ScLaO3 in No. 11 was studied in GGA-PBEsol, where its enthalpy of formation equals -3.5 eV/atom.
Within PET-OMat-S (machine-learned potential), Co3Al3Pt2Ir4 in No. 139 is found to have an enthalpy of formation of -0.4 eV/atom.
Ga2Ta3N in No. 213 was studied in HSE06 (remark: doubtful: it includes the strain energy of another functional's geometry), where its enthalpy of formation equals -0.6 eV/atom.
Within HSE06, In5PdY3 in No. 189 (remark: doubtful: it includes the strain energy of another functional's geometry) is found to have an enthalpy of formation of -0.7 eV/atom.
ErV2Ga4 in I4/mmm was studied in vdW-DF2 (remark: doubtful: it includes the strain energy of another functional's geometry), where its enthalpy of formation equals -0.1 eV/atom.
NbZr2HfN4 in No. 160 was studied in GGA-PBEsol, where its enthalpy of formation equals -1.7 eV/atom.
Within mBEEF, InTeS in Cmcm (remark: doubtful: it includes the strain energy of another functional's geometry) is found to have an enthalpy of formation of -0.4 eV/atom.
Within WC, Cd2AgLi3Ge2Se6Te2 in No. 1 (remark: doubtful: it includes the strain energy of another functional's geometry) is found to have an enthalpy of formation of -0.5 eV/atom.
Hf3TiN in Amm2 was studied in r²SCAN, where its enthalpy of formation equals -0.8 eV/atom.
SnIn2Ag2 in No. 127 was studied in PET-MAD-S 1.6 (machine-learned potential) (remark: doubtful: it relaxed to a cell whose proportions differ from the given one's by over 8%), where its enthalpy of formation equals 0.1 eV/atom.
Al5CuPtCo in No. 99 was studied in MACE-MPA-0 (machine-learned potential), where its enthalpy of formation equals -0.4 eV/atom.
Within GGA-PBEsol, YAsO4 in No. 180 is found to have an enthalpy of formation of -2.2 eV/atom.
Within HSE06, BiPdMg4 in No. 15 (remark: doubtful: it includes the strain energy of another functional's geometry) is found to have an enthalpy of formation of -0.4 eV/atom.
Zn2In3ScN2 in No. 38 was studied in PET-MAD-S 1.6 (machine-learned potential), where its enthalpy of formation equals -0.2 eV/atom.
Ag2CaSr in No. 123 was studied in LDA (remark: doubtful: it includes the strain energy of another functional's geometry), where its enthalpy of formation equals -0.3 eV/atom.
Au2Rh2Ge2Se7S in Cm was studied in r²SCAN, where its enthalpy of formation equals -0.3 eV/atom.
IrCuS2 in No. 11 was studied in PET-OMat-S (machine-learned potential), where its enthalpy of formation equals -0.3 eV/atom.
Lu2SbPO8 in No. 111 was studied in r²SCAN, where its enthalpy of formation equals -2.8 eV/atom.
Ta2Te3 in No. 11 was studied in PET-OMat-S (machine-learned potential) (remark: doubtful: it includes the strain energy of another functional's geometry), where its enthalpy of formation equals -0.3 eV/atom.
Au3Pd5Rh in No. 44 was studied in MACE-MPA-0 (machine-learned potential), where its enthalpy of formation equals 0.0 eV/atom.
YAgS2 in C2/m was studied in PET-OMAD-S+D3(BJ) (machine-learned potential), where its enthalpy of formation equals -1.4 eV/atom.
Within PET-OMAD-S (machine-learned potential), Sr2Pd6Ga in C2/m is found to have an enthalpy of formation of -0.6 eV/atom.
Within r²SCAN, Ru2NbZr in No. 225 is found to have an enthalpy of formation of -0.5 eV/atom.
SnTl2F2Br4 in No. 12 was studied in r2SCAN+rVV10, where its enthalpy of formation equals -1.5 eV/atom.